Computed values

According to DFT-HSE06, the tungsten interstitial (Wᵢ) in zinc blende Si₀.₅Ge₀.₅ (space group F-43m) (an ordered alloy, charge +1, spin 1/2, about C3v symmetry, nucleus: Si with 4 Ge at 2.40 to 2.41 Å, 6.04 Å from the atom with the most spin, mean of 3 alike) (remark: sensitive to the k-mesh; the isotropic part lacks core polarization) has a ²⁹Si Fermi contact term of -6.05 MHz and an anisotropic part b of the silicon-29 hyperfine interaction (where A∥ = a + 2b) of -1.04 MHz.

According to transition-state theory with Eckart tunneling on PW6B95-D3(BJ)//ωB97X-D3(BJ), the protolytic elimination of HCl from W(NH₂)Cl₅ + NH₃ to form W(NH₂)₂Cl₄ in the gas phase (remark: the same calculation in ωB97M-V missed its lab check on rates) has a common logarithm of the high-pressure limiting rate coefficient in cm³ molecule⁻¹ s⁻¹ at 100 °C of -19.9, a common logarithm of the high-pressure limiting rate coefficient in cm³ molecule⁻¹ s⁻¹ at 200 °C of -18.7, a common logarithm of the high-pressure limiting rate coefficient in cm³ molecule⁻¹ s⁻¹ at 300 °C of -17.9 and a common logarithm of the high-pressure limiting rate coefficient in cm³ molecule⁻¹ s⁻¹ at 400 °C of -17.3.

At the HISS level, an H interstitial near the HfO₂/GaAs(110) interface (0.2 Å into the GaAs from interface 2, the lower (110) face of GaAs against HfO2, bonded to 1 O at charge +1, bonded to 2 Hf at charge -1) (remark: one site in one model; one charge is only metastable; the same calculation in HSE06 missed its lab check) shows an E(+1/0) − E_V, with E_V of GaAs of 1.72 eV.

At the RPBE//rev-vdW-DF2 level, the reaction 4 Ti(CH3)Cl3(g) + 3/2 (CH3)2NNH2(g) → TiN(s) + 3 TiCl4(g) + 1/2 HN(CH3)2(g) + CH3NCH2(g) + 2 CH3(g) + 2 CH4(g) + 1/2 NH3(g) (remark: this method missed its lab check, putting depositions too far uphill) shows an E_elec(products) − E_elec(reactants) of -1.66 eV, a ΔG_rxn (200 °C, each gas at 1 bar) of -3.83 eV, a ΔG_rxn (300 °C, each gas at 1 bar) of -4.22 eV and a ΔG_rxn (400 °C, each gas at 1 bar) of -4.61 eV.

At the DFT-HSE06 level, an interstitial Fe defect in the near-interface region of model 2 of the SiO₂/Si(001) stack (1.5 Å into the Si from interface 1, bonded to 4 O at charge +2, bonded to 6 Si at charge -2) (remark: one site in one model; the defect moves or rebonds away from this site) shows a total spin moment in charge state 0 of 2 Bohr magnetons, a closest-neighbor bond length of the Fe atom, to Si, charge state 0 of 2.137 Å, an IAO atomic charge of Fe for the defect in charge state 0 of 0.40 e and a maximum Hirshfeld spin moment on a single atom (Fe), charge state 0 of 2.07 Bohr magnetons.

At the TASK level, an O vacancy in the near-interface region of SiO₂ on polar-face Al₀.₂₅Ga₀.₇₅N (3.6 Å into the amorphous SiO2 from interface 1, the metal face, (0001), of Al0.25Ga0.75N against SiO2, at a site bonded to 2 Si) (remark: one site in one model; the same calculation in HSE06 missed its lab check) shows an E(+2/+1) − E_V, with E_V of Al₀.₂₅Ga₀.₇₅N of 2.15 eV and an E(+1/0) − E_V, with E_V of Al₀.₂₅Ga₀.₇₅N of 2.27 eV.

At the r2SCAN with HSE06 band edges level, tantalum at the aluminum position (TaAl) in rhombohedral perovskite AlLaO₃ (with the pure elements as reservoirs) (remark: not checked against measurements) shows an E_form (E_F at midgap) of 0.20 eV and a q minimizing the formation energy E_f(q) at E_F = E_g/2 above the VBM of 2 e.

According to DFT-r2SCAN, an O atom (bonded to 3 In; to 4 In without the defect; 3.27 Å from the defect) at interstitial H (charge -1; as a hydroxyl; nearest metals Zn at 2.3 Å, Zn at 2.5 Å, In at 2.8 Å, Zn at 3.3 Å and In at 3.3 Å) in non-crystalline In-Zn oxide of metal composition In:Zn = 1:1 (remark: such values missed their lab check; a learned potential made the glass; it may ionize in a larger cell; metals trap two of the electrons, and in HSE06 such forms are almost never as stable as charge +1) has a ¹⁷O C_Q of 4.42 MHz and an EFG asymmetry parameter η of 0.50.

At the HSE06 + one-dimensional multiphonon theory level, Si on Hf's site next to a vacancy of O in HfZrO4 (space group Pc) (on the O site with 2 Hf + 2 Zr neighbours at a mean 2.19 Å, net spin 1 μB at charge +1 and 0 μB at charge 0, in a metastable form at charge 0) (remark: one charge is never the lowest (negative U); other routes probably dominate; such values missed their lab check badly, and real capture can be far faster) shows an electron capture cross-section σ_n at 300 K via direct multiphonon emission, defect charge q = +1 before capture of 2.5e-15 cm², an electron capture cross-section σ_n at 150 K via direct multiphonon emission, defect charge q = +1 before capture of 3e-15 cm², an electron capture cross-section σ_n at 450 K via direct multiphonon emission, defect charge q = +1 before capture of 2.7e-15 cm², a direct multiphonon electron capture coefficient at 300 K for the defect in charge state +1 of 2.2e-08 cm³/s and a local Arrhenius activation energy of the electron-capture cross-section σ_n at about 300 K, trap charge +1 before capture of 0.00 eV.

According to DFT-r2SCAN, an O atom (bonded to 3 Zn; 3.09 Å from the defect) at an O vacancy holding one H (charge +1; as H on metal; the missing O was bonded to 1 Ga and 3 Zn; nearest metals Zn at 1.8 Å, Zn at 1.8 Å, Zn at 2.7 Å, Zn at 2.9 Å and Ga at 2.9 Å) in a-InGaZnO (In:Ga:Zn = 1:3:6) (remark: such values missed their lab check; a learned potential made the glass; includes a lasting rearrangement of the glass) has a ¹⁷O C_Q of 5.46 MHz and an EFG asymmetry parameter η of 0.28.

According to LAK on r2SCAN geometries, anatase TiO2 (I41/amd) with Sn on 6.25% of the Ti sites (1.8×10²¹ cm⁻³) (periodic array of neutral dopants, at the undoped r2SCAN lattice, no spin-orbit coupling) (remark: not checked against measurements) has a scattering potential of the dopant for conduction electrons (product of cell volume and r.m.s. matrix element, wave vector change 0.66 Å⁻¹, 0.12 eV from the band edge) of 54 eV Å³.

At the r2SCAN+rVV10 level, the reaction Sn* + 4 F* + 2 THF(g) → Sn vacancy + SnF4(THF)2(g) at a top Sn atom (originally bonded to 6 F) on SnF₄ (001) (1.65 nm² cell) (remark: not checked against measurements) shows an overall ΔE per removed atom of 2.30 eV.